Phosphorus replacing oxygen (P_O) (3-fold site) in BiMg2AsO6 (space group Cmcm, no. 63) (with 8.33% phosphorus) was studied in DFT-PBEsol (remark: doubtful: the k-mesh, or the interpolation on it, may be too coarse), where its total spin moment ms of the cell equals 0.500 μB and its highest spin magnetic moment among all atomic sites equals 0.189 μB.
The (100) surface of Cu2AlBSe4 (space group I-4) (5.4 Å film) was studied in DFT-PBEsol (remark: doubtful: the cells may differ in a second way, such as a distortion that only some of them made, so their differences needn't come from the stated change), where its ionization potential equals 5.57 eV.
Sr3STeSe (space group P2/m, no. 10) was studied in DFT-r2SCAN, where its average bond length from Sr to its 6 closest atoms equals 3.178 Å.
A neutral F vacancy in Na2ThF6 (space group P-31m) (27-atom cell) was studied in DFT-HSE06, where its theoretical width of the largest electronic gap close to EF equals 6.669 eV, its theoretical energy separation between the highest filled and lowest empty states equals 1.277 eV, its total spin moment ms of the cell equals 1 μB and its highest spin magnetic moment among all atomic sites equals 0.127 μB.
Within DFT-HSE06, La2Ag2O5 (space group C2/m) is found to have an electronic DOS in a window of about ±0.4 eV centered on the Fermi energy of 0.177 states/eV per atom.
The (001) surface of BaAg2GeS4 (space group I222) (11.9 Å film) was studied in DFT-HSE06, where its theoretical minimum direct band gap equals 2.317 eV.
Within DFT-PBEsol, NbHf2C3 (space group P-3m1, no. 164) is found to have an electronic DOS in a window of about ±0.4 eV centered on the Fermi energy of 0.254 states/eV per atom.
Within B1WC, silver replacing calcium (Ag_Ca) in ZnCaO2 (space group Pnma, no. 62) (site fraction 1/8) is found to have a theoretical width of the largest electronic gap close to EF of 1.650 eV, a theoretical energy separation between the highest filled and lowest empty states of 1.207 eV, a total spin moment ms of the cell of 1 μB and a highest spin magnetic moment among all atomic sites of 0.363 μB.